Simulation summary

With PBEsol, we obtain for hexagonal close-packed rhenium a bulk elastic modulus of 401 GPa. Experiment gives Re (P63/mmc) a bulk modulus of 372 GPa (298 K, isothermal). With PBEsol, we obtain for CdAlInSe4 (No. 82) a bulk elastic modulus of 33 GPa.